Simulation summary

orthorhombic SrPdZn₂In (Imm2) by r2SCAN meta-GGA → formation enthalpy -0.45 eV atom⁻¹
tetragonal Bi₂PdO₄ (I4cm) by r2SCAN meta-GGA → formation enthalpy -1.02 eV atom⁻¹